Computed values

With r2SCAN+rVV10 with HSE06 band edges, we obtain for an Auᵢ center in Mg1 Se2 Zn1 (P-4m2) (ordered alloy) (remark: a lower state may be missing) a zero phonon line (hole capture at charge -1) of 2.30 eV, a relaxation energy (hole capture at charge -1) of 0.49 eV, a mean phonon energy (hole capture at charge -1) of 26 meV, a lower bound on the Huang Rhys factor (hole capture at charge -1) of 19.1, a classical barrier to nonradiative capture (hole capture at charge -1) of 1.65 eV and an emission width at 300 K (hole capture at charge -1) of 0.39 eV. With hybrid DFT (HSE06), we obtain for a C_Cd center in zinc-blende CdTe (remark: a charge may not be stable) a zero phonon line (electron capture at charge +1) of 0.91 eV, a relaxation energy (electron capture at charge +1) of 0.28 eV, a mean phonon energy (electron capture at charge +1) of 16 meV, a lower bound on the Huang Rhys factor (electron capture at charge +1) of 17.6, a classical barrier to nonradiative capture (electron capture at charge +1) of 0.35 eV and an emission peak if radiative (electron capture at charge +1) of 0.63 eV. Calculations on Br on P's site in InAl3P4 (P-43m) (an ordered alloy) with r2SCAN with HSE06 band edges yield a zero phonon line (hole capture at charge 0) of 1.95 eV, a relaxation energy (hole capture at charge 0) of 1.24 eV, a mean phonon energy (hole capture at charge 0) of 18 meV, a lower bound on the Huang Rhys factor (hole capture at charge 0) of 68.0, a classical barrier to nonradiative capture (hole capture at charge 0) of 0.10 eV and an emission width at 300 K (hole capture at charge 0) of 0.61 eV. Calculations on an Au_Mo center in rhombohedral MoS₂ with DD-RSH-CAM (remark: a charge may not be stable) yield a zero phonon line (hole capture at charge -2) of 1.11 eV, a relaxation energy (hole capture at charge -2) of 0.05 eV, an emission peak if radiative (hole capture at charge -2) of 1.06 eV and an emission width at 300 K (hole capture at charge -2) of 0.12 eV. Calculations on a Cᵢ center in luzonite Ga₃AlAs₄ (ordered alloy) with hybrid DFT (HSE06) (remark: a lower state may be missing; this method missed its lab check on levels) yield a zero phonon line (hole capture at charge -1) of 1.04 eV, a relaxation energy (hole capture at charge -1) of 0.36 eV, a mean phonon energy (hole capture at charge -1) of 38 meV, a lower bound on the Huang Rhys factor (hole capture at charge -1) of 9.6, a classical barrier to nonradiative capture (hole capture at charge -1) of 0.31 eV and an emission peak if radiative (hole capture at charge -1) of 0.67 eV. Calculations on a Pdᵢ center in As1 In4 P3 (P-43m) (ordered alloy) with DD-RSH-CAM (remark: a lower state may be missing; this method missed its lab check on levels) yield a zero phonon line (electron capture at charge +1) of 1.02 eV. Calculations on a Bi_Ga center in Al1 As8 Ga7 (F-43m) (ordered compound, not a random alloy, Wyckoff site 4a, 4 × As at d_avg = 2.46 Å) with r2SCAN with HSE06 band edges yield a zero phonon line (hole capture at charge 0) of 0.83 eV. Calculations on an Ir_Li center in ferroelectric LiNbO₃ with hybrid DFT (HSE06) yield a zero phonon line (electron capture at charge +3) of 2.87 eV, a relaxation energy (electron capture at charge +3) of 0.90 eV, a mean phonon energy (electron capture at charge +3) of 75 meV, a lower bound on the Huang Rhys factor (electron capture at charge +3) of 12.0, a classical barrier to nonradiative capture (electron capture at charge +3) of 1.07 eV and an emission peak if radiative (electron capture at charge +3) of 1.97 eV. With DD-RSH-CAM, we obtain for a Sr_Y center in YAG (Y₃Al₅O₁₂) (remark: a charge may not be stable; this method missed its lab check on levels) a zero phonon line (electron capture at charge 0) of 5.96 eV, a relaxation energy (electron capture at charge 0) of 1.45 eV, a mean phonon energy (electron capture at charge 0) of 68 meV, a lower bound on the Huang Rhys factor (electron capture at charge 0) of 21.4, a classical barrier to nonradiative capture (electron capture at charge 0) of 3.48 eV and an emission peak if radiative (electron capture at charge 0) of 4.50 eV. With hybrid DFT (HSE06), we obtain for a Niᵢ center in MgAl₂O₄ spinel (remark: a lower state may be missing; this method missed its lab check on levels) a zero phonon line (hole capture at charge +1) of 3.95 eV, a relaxation energy (hole capture at charge +1) of 1.81 eV, a mean phonon energy (hole capture at charge +1) of 66 meV, a lower bound on the Huang Rhys factor (hole capture at charge +1) of 27.6, a classical barrier to nonradiative capture (hole capture at charge +1) of 0.63 eV and an emission peak if radiative (hole capture at charge +1) of 2.14 eV. Calculations on Bi on Zn's site in MgZnO2 (Pmc21) (an ordered alloy) with DD-RSH-CAM yield a zero phonon line (electron capture at charge +2) of 3.60 eV, a relaxation energy (electron capture at charge +2) of 0.90 eV, a mean phonon energy (electron capture at charge +2) of 72 meV, a lower bound on the Huang Rhys factor (electron capture at charge +2) of 12.5, a classical barrier to nonradiative capture (electron capture at charge +2) of 2.03 eV and an emission peak if radiative (electron capture at charge +2) of 2.71 eV. With r2SCAN with HSE06 band edges, we obtain for a Ru_Al center in Al8 As7 Sb1 (F-43m) (ordered alloy, 16e Wyckoff site, mixed As3Sb1 coordination shell, average bond length 2.49 Å) a zero phonon line (hole capture at charge 0) of 0.90 eV, a relaxation energy (hole capture at charge 0) of 0.17 eV, a mean phonon energy (hole capture at charge 0) of 30 meV, a lower bound on the Huang Rhys factor (hole capture at charge 0) of 5.6, a classical barrier to nonradiative capture (hole capture at charge 0) of 0.80 eV and an emission width at 300 K (hole capture at charge 0) of 0.23 eV. Calculations on a Co_Zr center in Hf1 O4 Zr1 (P-1) (ordered alloy) with r2SCAN with HSE06 band edges (remark: this method missed its lab check on levels) yield a zero phonon line (electron capture at charge -1) of 2.98 eV, a relaxation energy (electron capture at charge -1) of 0.83 eV, a mean phonon energy (electron capture at charge -1) of 68 meV, a lower bound on the Huang Rhys factor (electron capture at charge -1) of 12.2, a classical barrier to nonradiative capture (electron capture at charge -1) of 1.39 eV and an emission width at 300 K (electron capture at charge -1) of 0.60 eV. Calculations on a Pd_Cd center in cadmoselite (CdSe) with r2SCAN+rVV10 with HSE06 band edges yield a zero phonon line (electron capture at charge +1) of 1.13 eV, a relaxation energy (electron capture at charge +1) of 0.24 eV, a mean phonon energy (electron capture at charge +1) of 18 meV, a lower bound on the Huang Rhys factor (electron capture at charge +1) of 13.4, a classical barrier to nonradiative capture (electron capture at charge +1) of 0.83 eV and an emission width at 300 K (electron capture at charge +1) of 0.27 eV. With hybrid DFT (HSE06), we obtain for a Ba_In center in Al3 As4 In1 (P-43m) (ordered alloy) (remark: not checked against measurements) a zero phonon line (electron capture at charge 0) of 1.29 eV, a relaxation energy (electron capture at charge 0) of 0.25 eV, a mean phonon energy (electron capture at charge 0) of 23 meV, a classical barrier to nonradiative capture (electron capture at charge 0) of 1.08 eV, an emission peak if radiative (electron capture at charge 0) of 1.04 eV and an emission width at 300 K (electron capture at charge 0) of 0.28 eV. Calculations on a Cᵢ center in Al3 Ga1 P4 (P-43m) (ordered alloy) with r2SCAN with HSE06 band edges (remark: a lower state may be missing) yield a zero phonon line (electron capture at charge +1) of 1.48 eV, a relaxation energy (electron capture at charge +1) of 0.35 eV, a mean phonon energy (electron capture at charge +1) of 58 meV, a lower bound on the Huang Rhys factor (electron capture at charge +1) of 6.1, a classical barrier to nonradiative capture (electron capture at charge +1) of 0.90 eV and an emission width at 300 K (electron capture at charge +1) of 0.37 eV. Calculations on a Tiᵢ center in O4 Si1 Zr1 (I4₁/amd) with r2SCAN with HSE06 band edges (remark: a lower state may be missing; an unsure finite-size correction) yield a zero phonon line (hole capture at charge +2) of 3.27 eV, a relaxation energy (hole capture at charge +2) of 0.90 eV, a mean phonon energy (hole capture at charge +2) of 80 meV, a lower bound on the Huang Rhys factor (hole capture at charge +2) of 11.3, a classical barrier to nonradiative capture (hole capture at charge +2) of 1.55 eV and an emission width at 300 K (hole capture at charge +2) of 0.66 eV. Calculations on interstitial Ru in galena (PbS) (Fm-3m) with DD-RSH-CAM (remark: a lower state may be missing; a charge may not be stable; this method missed its lab check on levels) yield a zero phonon line (electron capture at charge +2) of 0.31 eV. With hybrid DFT (HSE06), we obtain for Ag on Ga's site in zinc-blende GaP (F-43m) (remark: may be too deep) a zero phonon line (electron capture at charge -1) of 1.28 eV, a relaxation energy (electron capture at charge -1) of 0.14 eV, a mean phonon energy (electron capture at charge -1) of 32 meV, a lower bound on the Huang Rhys factor (electron capture at charge -1) of 4.5, a classical barrier to nonradiative capture (electron capture at charge -1) of 2.26 eV and an emission peak if radiative (electron capture at charge -1) of 1.14 eV. With r2SCAN+rVV10 with HSE06 band edges, we obtain for a Pd_Al center in Al4 As1 Sb3 (P-43m) (ordered alloy) a zero phonon line (hole capture at charge -1) of 0.74 eV. Calculations on Hf on Zn's site in Zn4SeS3 (P-43m) (an ordered alloy) with hybrid DFT (HSE06) yield a zero phonon line (hole capture at charge +1) of 2.01 eV, a relaxation energy (hole capture at charge +1) of 0.38 eV, a mean phonon energy (hole capture at charge +1) of 35 meV, a lower bound on the Huang Rhys factor (hole capture at charge +1) of 11.0, a classical barrier to nonradiative capture (hole capture at charge +1) of 1.73 eV and an emission peak if radiative (hole capture at charge +1) of 1.63 eV. Calculations on interstitial Ar in Zn2SnO4 (P4122) with r2SCAN with HSE06 band edges (remark: the carriers may be the host's own; a lower state may be missing; the guest may have taken a host atom's site) yield a zero phonon line (hole capture at charge +1) of 1.69 eV. With hybrid DFT (HSE06), we obtain for a Nᵢ center in trigonal Te (P3₁21) (remark: an unsure finite-size correction; a lower state may be missing; this method missed its lab check on levels) a zero phonon line (electron capture at charge 0) of 0.33 eV. Calculations on interstitial Cr in Mg3CdTe4 (P-43m) (an ordered alloy) with r2SCAN+rVV10 with HSE06 band edges (remark: a lower state may be missing) yield a zero phonon line (electron capture at charge +2) of 2.35 eV, a relaxation energy (electron capture at charge +2) of 0.28 eV, a mean phonon energy (electron capture at charge +2) of 21 meV, a lower bound on the Huang Rhys factor (electron capture at charge +2) of 13.4, a classical barrier to nonradiative capture (electron capture at charge +2) of 3.84 eV and an emission width at 300 K (electron capture at charge +2) of 0.29 eV. With r2SCAN with HSE06 band edges, we obtain for a Ti_La center in rhombohedral LaAlO₃ (remark: this method missed its lab check on levels) a zero phonon line (hole capture at charge 0) of 2.70 eV, a relaxation energy (hole capture at charge 0) of 1.03 eV, a mean phonon energy (hole capture at charge 0) of 64 meV, a lower bound on the Huang Rhys factor (hole capture at charge 0) of 16.1, a classical barrier to nonradiative capture (hole capture at charge 0) of 0.68 eV and an emission width at 300 K (hole capture at charge 0) of 0.66 eV. Calculations on a Pd_Ti center in O6 Pb2 Ti1 Zr1 (R3m) with r2SCAN with HSE06 band edges (remark: a charge may not be stable) yield a zero phonon line (hole capture at charge -1) of 2.02 eV, a relaxation energy (hole capture at charge -1) of 1.05 eV, a mean phonon energy (hole capture at charge -1) of 61 meV, a classical barrier to nonradiative capture (hole capture at charge -1) of 0.22 eV and an emission width at 300 K (hole capture at charge -1) of 0.66 eV. With r2SCAN with HSE06 band edges, we obtain for a Coᵢ center in rhombohedral BaTiO₃ (R3m) (remark: a lower state may be missing) a zero phonon line (electron capture at charge +3) of 2.08 eV, a relaxation energy (electron capture at charge +3) of 0.71 eV, a mean phonon energy (electron capture at charge +3) of 67 meV, a lower bound on the Huang Rhys factor (electron capture at charge +3) of 10.6, a classical barrier to nonradiative capture (electron capture at charge +3) of 0.66 eV and an emission width at 300 K (electron capture at charge +3) of 0.55 eV. Calculations on a substitutional Er impurity at the B site in c-boron nitride with hybrid DFT (HSE06) (remark: not converged with the cell's size) yield a zero phonon line (electron capture at charge +1) of 5.55 eV, a relaxation energy (electron capture at charge +1) of 0.68 eV, a mean phonon energy (electron capture at charge +1) of 96 meV, a classical barrier to nonradiative capture (electron capture at charge +1) of 8.77 eV, an emission peak if radiative (electron capture at charge +1) of 4.87 eV and an emission width at 300 K (electron capture at charge +1) of 0.61 eV. Calculations on a Pb_Zn center in sphalerite (ZnS) with hybrid DFT (HSE06) yield a zero phonon line (electron capture at charge +1) of 2.18 eV, a relaxation energy (electron capture at charge +1) of 0.46 eV, a mean phonon energy (electron capture at charge +1) of 37 meV, a lower bound on the Huang Rhys factor (electron capture at charge +1) of 12.4, a classical barrier to nonradiative capture (electron capture at charge +1) of 1.58 eV and an emission peak if radiative (electron capture at charge +1) of 1.71 eV. With r2SCAN+rVV10 with HSE06 band edges, we obtain for a Crᵢ center in monoclinic As₂Se₃ (remark: a lower state may be missing) a zero phonon line (hole capture at charge +1) of 1.12 eV, a relaxation energy (hole capture at charge +1) of 0.17 eV, a mean phonon energy (hole capture at charge +1) of 15 meV, a lower bound on the Huang Rhys factor (hole capture at charge +1) of 11.4, a classical barrier to nonradiative capture (hole capture at charge +1) of 1.29 eV and an emission width at 300 K (hole capture at charge +1) of 0.23 eV. Calculations on a Bᵢ center in Al2 As1 Sb1 (P-4m2) (ordered alloy) with hybrid DFT (HSE06) (remark: a lower state may be missing; this method missed its lab check on levels) yield a zero phonon line (electron capture at charge +1) of 0.76 eV. With r2SCAN with HSE06 band edges, we obtain for Cd on B's site in Al7BN8 (Cm) (an ordered alloy) (remark: this method missed its lab check on levels) a zero phonon line (electron capture at charge 0) of 4.07 eV, a relaxation energy (electron capture at charge 0) of 0.45 eV, a mean phonon energy (electron capture at charge 0) of 84 meV, a lower bound on the Huang Rhys factor (electron capture at charge 0) of 5.3, a classical barrier to nonradiative capture (electron capture at charge 0) of 7.32 eV and an emission width at 300 K (electron capture at charge 0) of 0.48 eV.